Computed values

TlTeS [No. 4] / HSE06 with spin-orbit coupling / excess of the least direct gap over the band gap with spin-orbit coupling in HSE06: 0.38 eV